We ran r2SCAN on BC6 in R-3m and found that its magnetic moment per atom is 0.0 μ_B/atom.
When Os3Ga2B2 in Cmmm is calculated with PBE, the magnetic moment per atom is 0.0 μ_B/atom.
We ran HSE06 on AsTeCl in No. 164 and found that its calculated band gap Eg is 1.9 eV.
When Mg2BeSe3 in Imm2 is calculated with r2SCAN, the mass per unit volume is 3.55 g/cm^3 and the cohesive energy is 3.71 eV atom⁻¹.